Calculations on a (010)-oriented surface of MgPdF4 (space group Cmmm) (13.3 Å slab) with PBEsol+DMFT yield a maximum PM-phase persistent d-shell moment of 1.902 μB and a highest instantaneous on-site magnetic moment of the d electrons of 1.928 μB.
With r2SCAN, we obtain for a neutral O vacancy (site 3 of 3) in KVS2O8 (space group C2/m) (36-atom cell) an average outward displacement of the defect's nearest neighbors of -0.338 Å and a maximum host-atom displacement of 0.603 Å.